DFT results

- cesium silver indium chloride double perovskite, point defect V_Cl^0, 30-atom host supercell, chemical potentials taken from the elemental phases: PET-OMat-S (machine-learned potential) formation energy 2.3 eV
- (010)-oriented brookite titania surface, film thickness 9.3 Å: PET-OMat-S (machine-learned potential) E_surf 0.8 J/m²; vs experiment: TiO2 (brookite, Pbca): mean surface energy 1 J/m² (calorimetry)
- (010)-oriented Lu2InAl2As surface [Amm2, no. 38], film thickness 4.2 Å: DFT-PBE mean nearest-neighbour (NN) spacing 2.824 Å, film thickness measured between the outermost atomic centers 2.758 Å, minimum nearest-neighbour distance 2.687 Å
- LiH2N [C2, no. 5], point defect Zn_Li (4-fold site), substituted fraction x = 1/8: DFT (LDA) (remark: doubtful: it includes the strain energy of another functional's geometry) substitutional energy 2.7 eV
- (11-20)-oriented chromium monophosphide surface [P6_3/mmc, no. 194], film thickness 9.1 Å: DFT-PBEsol (remark: doubtful) density of electronic states g(E) within roughly 0.2 eV on either side of the Fermi level 0.865 states/eV per atom
- (11-20)-oriented ordered In0.5Ga0.5Bi surface [P3m1, no. 156], film thickness 4.6 Å: DFT-PBEsol conduction band minimum below the vacuum level 3.5 eV
- CdZnSiO4 [I2_12_12_1, no. 24], point defect V_O^0 (site 1 of 2), 28-atom host supercell, chemical potentials taken from the elemental phases: r2SCAN+rVV10 (remark: doubtful: it includes the strain energy of another functional's geometry) formation energy 4.9 eV
- Mg2SnSiN4 [Ama2, no. 40], point defect Si_Sn^0, 32-atom host supercell, chemical potentials taken from the elemental phases: revPBE+D3(BJ) formation energy -2.5 eV
- ordered Si0.5Ge0.5 [C2/c, no. 15], point defect Co_Si, substituted fraction x = 1/16: DFT-PBE unit-cell parameter a 7.945 Å, unit-cell parameter b 7.909 Å, unit-cell edge length c 6.832 Å, ⟨d⟩ from the doped site to its 4 NNs 2.265 Å, ΔV_atom/V_atom -0.908 %
- ferroelectric LiNbO3 [R3c], (11-20) surface, 5.2 Å film: HSE06@PBE conduction band minimum below the vacuum level 2.1 eV; vs experiment: LiNbO3 (R3c): electron affinity 1.5 eV
- HfZrNb2O8 [P-4m2, no. 115], point defect H_O (site 1 of 4), 6.25% H substitution: DFT-PBE unit-cell parameter a 3.586 Å, unit-cell edge length c 10.18 Å, ⟨d⟩ from the doped site to its 2 NNs 2.051 Å, ΔV_atom/V_atom -1.341 %
- NiAs-type MgTe [P63/mmc], (10-10) surface, 7.2 Å film: SevenNet-l3i5 (machine-learned potential) E_surf 0.3 J/m²
- (010)-oriented CrB-type YGe surface, film thickness 21.5 Å: DFT-PBE E_surf 1.0 J/m²
- (0001)-oriented hcp cobalt surface, film thickness 6.0 Å: LDA (VWN) density of electronic states g(E) within roughly 0.2 eV on either side of the Fermi level 1.262 states/eV per atom, spin polarization P close to the Fermi level -74.83 %, largest on-site spin moment 1.776 μ_B
- Ta2WS6 [Cm]: MS2 density of electronic states g(E) within roughly 0.2 eV on either side of the Fermi level 0.521 states/eV per atom
- 2H-WSSe [P63mc], Re substituting for W, 1 in 8: PBE+D3(BJ) (remark: doubtful) net spin magnetic moment per cell 0.237 μ_B, largest on-site spin moment 0.097 μ_B
- ordered Sn0.125Si0.875 [P3m1, no. 156], point defect P_Si (site 1 of 7), substituted fraction x = 1/28: DFT-PBEsol density of electronic states g(E) within roughly 0.4 eV on either side of the Fermi level 0.169 states/eV per atom
- (001)-oriented B1 magnesia surface, film thickness 4.2 Å: DFT-PBE ionization potential 5.3 eV; vs experiment: MgO (Fm-3m): ionisation energy 6.7 eV (MIES)
- W2MoS3Se3 [Cm], sheet, 2 layers: PBE+D3(BJ) calculated bandgap energy 1.2 eV
- ordered Ge1.5Si1.5C [P3m1, no. 156]: GFN1-xTB (tight binding) density of electronic states g(E) within roughly 0.4 eV on either side of the Fermi level 0.169 states/eV per atom
- (100)-oriented ordered PtGe0.5Si0.5 surface [Pmma, no. 51], film thickness 9.9 Å: DFT-PBE vacuum work function 4.8 eV
- In3Se2S [Cm, no. 8], free-standing 2D crystal, 1L: r2SCAN+D3(BJ) cleaving energy 0.3 J/m²
- NaLiBaCa5N2 [Amm2, no. 38]: DFT-PBE (remark: doubtful: it includes the strain energy of another functional's geometry) mixing enthalpy with respect to P-6m2 NaLiBa6N2 and P-6m2 NaLiCa6N2 13.71 meV per atom
- (010)-oriented Hg4S2SeTe surface [Cm, no. 8], film thickness 4.3 Å: DFT-PBEsol E_surf 0.1 J/m²
- sylvite (potassium chloride), (110) face, film thickness 13.5 Å: DFT-PBE E_surf 0.3 J/m²; vs experiment: KCl (Fm-3m): mean surface energy 0.11 J/m² (298 K)
- LuOs2Si2 [I4/mmm, no. 139]: DFT-r2SCAN density of electronic states g(E) within roughly 0.2 eV on either side of the Fermi level 0.559 states/eV per atom
- GaSBr [Pmmn]: PET-OMat-S+D3(BJ) (machine-learned potential) average volume per atom 23 A^3/atom
- antimony sulfide [Pnma, no. 62], free-standing 2D crystal, 1L: PBE+D3(BJ) ionization potential 5.4 eV
- lanthanum oxyselenide [P-3m1, no. 164]: MACE-MPA-0 (machine-learned potential) enthalpy of formation -3.2 eV per atom
- (110)-oriented FePtGa2 surface [P4/mmm, no. 123], film thickness 8.4 Å: DFT (LDA) (remark: doubtful: it includes the strain energy of another functional's geometry) E_surf 1.6 J/m²
- ordered InP0.5Sb0.5 [P3m1, no. 156]: PET-MAD-S 1.6 (machine-learned potential) enthalpy of formation -0.2 eV per atom
- Li9Al4 [P-1, no. 2], point defect Hg_Al (site 1 of 2), substituted fraction x = 1/8: DFT-r2SCAN density of electronic states g(E) within roughly 0.4 eV on either side of the Fermi level 0.264 states/eV per atom